Calculated properties

Formula & Symmetry & Functional & Magnetic moment [Bohr magnetons per atom] \\
\hline
Pd$_{2}$TiO$_{6}$ & P4$_{2}$/mnm, tetragonal & r2SCANh & 0.00 \\